DFT results

Sr2Pd2SiGe5 (space group Amm2) by DFT (PBEsol) => volume 19.9 Å³ per atom
Ge1 Li2 Mn1 Se4 (space group I-42m, tetragonal) by r2SCAN meta-GGA => volume 23.8 Å³ per atom
Ag3 Sn5 (space group Cm, monoclinic) by DFT (PBEsol) => volume 23.2 Å³ per atom
Sb1 Se2 (space group C2/m, monoclinic), (001) in-plane biaxial strain of +1% by r2SCAN+D3(BJ) => volume 27.7 Å³ per atom